Computed values

At the r²SCAN level, tetragonal AlCu4Ca2Si3 in P-4m2 shows a second-order elastic constant C11 of 181 GPa, a second-order elastic constant C12 of 31.9 GPa, a second-order elastic constant C13 of 73.9 GPa, a second-order elastic constant C33 of 154 GPa, a second-order elastic constant C44 of 61.1 GPa and a second-order elastic constant C66 of 49.9 GPa.
According to r²SCAN, monoclinic AlAg2Sr8 in Cm has a density of states at the Fermi energy of 0.71 per eV per atom.
At the r2SCAN+rVV10 level, orthorhombic SmCsSiS4 in P2_12_12_1 shows a density of states effective mass for electrons of 3.1 m_e, an effective density of states for electrons at T = 300 K of 1.4e+20 per cm³, an E_CB2 − E_CB1 of 0.00 eV, a mh* of 2.0 m_e, a hole density-of-states effective mass of 4.2 m_e and an effective density of states in the valence band at 300 K of 2.2e+20 per cm³.
At the r2SCAN+rVV10 level, monoclinic CeRb2I4Cl2 in C2/m shows a distance to the convex hull of 59 meV per atom, an atomisation energy per atom of 3.39 eV/atom, a calculated density of 4.20 g/cm3 and a SOC-corrected formation energy of -1.787 eV/atom.
At the r²SCAN level, monoclinic Co4MnCr in C2/m shows an electric field gradient Vzz at Cr of 1.36 ×10²¹ V/m², a (Vxx − Vyy)/Vzz at the Cr site of 0.13, a magnitude of CQ(Cr) of 4.93 MHz, a highest zero-field quadrupole resonance frequency of the Cr nuclei of 2.47 MHz, an electric field gradient Vzz at Mn of 3.72 ×10²¹ V/m² and a (Vxx − Vyy)/Vzz at the Mn site of 0.21.
At the r²SCAN level, tetragonal Au4Ag3Pt in I4/mmm shows a NN Ag–Au separation of 2.86 angstrom and a NN Pt–Au separation of 2.86 angstrom.
At the r2SCAN shifted to the HSE06 gap level, rhombohedral AlLaH6 in R-3m shows a direct absorption edge (α = 1 μm⁻¹) of 4.04 eV, a theoretical optical absorption onset relative to Eg of 0.68 eV, a direct absorption edge (α = 10 μm⁻¹) of 4.41 eV, a direct absorption coefficient at 589 nm of 0.00 per μm and a theoretical maximum power conversion efficiency of a 0.5 μm thick solar cell from direct absorption of 0.0 %.
At the r²SCAN level, tetragonal PdThP2 in I-4m2 shows a formation energy of -1.17 eV/atom.
According to r²SCAN, rhombohedral UInMg2S6 in R3 has a distance to the convex hull of 66 meV per atom, an atomisation energy per atom of 4.26 eV/atom, a calculated density of 4.48 g/cm3 and a SOC-corrected formation energy of -1.371 eV/atom.
At the r²SCAN level, La2Ir12P7 in P-6 shows an Im ε_inter at ħω = 3 eV of 15 and an Im ε_inter at ħω = 5 eV of 12.
According to r²SCAN, rhombohedral ZnAu2Pu in R-3m has a formation energy of -0.45 eV/atom.
At the r2SCAN+rVV10 shifted to the HSE06 gap level, tetragonal MgYbRb2As2 in P-4m2 shows a long-wavelength limit of the optical refractive index n∞ of 2.57, a high-frequency dielectric constant of 6.60, a real part of the complex refractive index at 589 nm of 2.72, a Δn(λ → ∞) of 0.099, a Δn at 589 nm of 0.021 and a direct absorption edge (α = 1 μm⁻¹) of 1.61 eV.
According to r2SCAN+U+rVV10, monoclinic VCdTlCl6 in C2/c has an effective hole mass 3° away from the [10−1] direction of 2.7 m_e, a hole effective mass along the b axis of 10 m_e and a hole effective mass at 23° from the normal to the bc plane of 21 m_e.
According to r2SCAN+rVV10, trigonal BiK3As6Se12 in P-3 has a formation energy of -0.50 eV/atom.
At the r²SCAN level, hexagonal Zn6Mg2Ca in P6/mmm shows a magnitude of CQ(Mg) of 0.877 MHz, a highest zero-field quadrupole resonance frequency of the Mg nuclei of 0.263 MHz, an electric field gradient Vzz at Zn of 7.03 ×10²¹ V/m², a (Vxx − Vyy)/Vzz at the Zn site of 0.64, a magnitude of CQ(Zn) of 20.7 MHz and a highest zero-field quadrupole resonance frequency of the Zn nuclei of 5.82 MHz.
According to r²SCAN, hexagonal SnPtSc in P-62c has a number of electrons in occupied 5p states per Sn atom of 3.0 and a Sn 5p-band center vs. EF (occupied states) of -3.51 eV.
At the r2SCAN with spin–orbit coupling level, tetragonal YRb3F6 in I4/mmm shows a SOC-corrected r2SCAN band gap of 5.73 eV.
At the r2SCAN+rVV10 level, orthorhombic CuLaCaSe3 in Pnma shows a distance to the convex hull of 29 meV per atom, an atomisation energy per atom of 4.90 eV/atom and a calculated density of 5.60 g/cm3.
At the r2SCAN+U level, monoclinic V2Ca3Si4O14 in C2/c shows a number of electrons in occupied 3d states per V atom of 3.1, a centroid of the occupied V 3d PDOS (E_VBM = 0) of -2.27 eV, a number of electrons in occupied 3p states per Si atom of 0.9, a centroid of the occupied Si 3p PDOS (E_VBM = 0) of -6.93 eV, a number of electrons in occupied 2p states per O atom of 5.2 and a centroid of the occupied O 2p PDOS (E_VBM = 0) of -4.97 eV.
At the r2SCAN+rVV10 shifted to the HSE06 gap level, tetragonal ordered Ba0.75Ca0.25Se in P4/mmm shows a no(589 nm) of 2.34 and a nc(589 nm) of 2.35.
According to r²SCAN, orthorhombic RuFeV6 in Cmmm has a bulk modulus of 173 GPa.
According to r2SCAN+rVV10, monoclinic AlTlSe2 in C2/c has a mean net atomic charge of Tl from Bader analysis of 0.62 e, a mean net atomic charge of Al from Bader analysis of 2.23 e and a mean net atomic charge of Se from Bader analysis of -1.42 e.
According to r²SCAN, orthorhombic InMgCa in Pnma has an average volume of calcium atoms by Bader partitioning of 16.6 Å^3, an average volume of magnesium atoms by Bader partitioning of 10.9 Å^3 and an average volume of indium atoms by Bader partitioning of 55.1 Å^3.
According to r2SCAN+rVV10, monoclinic C5H12CdCl3N in Cc has a number of electrons in occupied 2p states per N atom of 4.0, a centroid of the occupied N 2p PDOS (E_VBM = 0) of -7.19 eV, a number of electrons in occupied 1s states per H atom of 0.7, a centroid of the occupied H 1s PDOS (E_VBM = 0) of -4.69 eV, a number of electrons in occupied 4d states per Cd atom of 10 and a centroid of the occupied Cd 4d PDOS (E_VBM = 0) of -6.36 eV.
At the r2SCAN+rVV10 level, triclinic C16H22N2 in P-1 shows a NN H–N separation of 1.02 angstrom, a NN C–H separation of 1.08 angstrom, a NN C–N separation of 1.37 angstrom and a first-neighbor distance r(C–C) of 1.38 angstrom.
According to r²SCAN, hexagonal Ag5Y3 in P-62m has a first-neighbor distance r(Ag–Ag) of 2.92 angstrom and a NN Y–Ag separation of 3.00 angstrom.
At the r2SCAN with spin–orbit coupling level, Fe2Rh5Sn in Pbam shows a magnetocrystalline anisotropy K of 0.48 MJ/m³, a magnetocrystalline energy of 0.17 meV per magnetic atom, an anisotropy field of 1.2 T, a κ (magnetic hardness) of 0.80, an upper limit of the energy product of 184 kJ/m³ and a magnetization due to electron spin of 0.96 T.
At the r2SCAN+rVV10 level, C14H10Cl2N2 in P21/c shows a formation energy of 0.02 eV/atom.
At the r²SCAN level, trigonal Ga2ZnAu2 in P-3m1 shows an absorption cross section per unit volume of a small sphere in water from 400 to 700 nm of 8.9 μm²/μm³ and an absorption cross section per unit volume of a small sphere in water from 700 to 1350 nm of 4.6 μm²/μm³.
According to r²SCAN, UCuAsN in P4/nmm has an Im ε_inter at ħω = 3 eV of 10 and an Im ε_inter at ħω = 5 eV of 9.9.
According to r2SCAN+rVV10, monoclinic CeNa2K2S4 in C2/m has a distance to the convex hull of 54 meV per atom, an atomisation energy per atom of 3.91 eV/atom and a calculated density of 2.51 g/cm3.
According to r2SCAN+rVV10, monoclinic NpSc2Cs3Te6 in C2/m has a centroid of the occupied Np 5f PDOS (E_VBM = 0) of -0.49 eV, a number of electrons in occupied 5s states per Te atom of 1.8, a centroid of the occupied Te 5s PDOS (E_VBM = 0) of -10.69 eV, a number of electrons in occupied 5p states per Te atom of 4.8 and a centroid of the occupied Te 5p PDOS (E_VBM = 0) of -2.17 eV.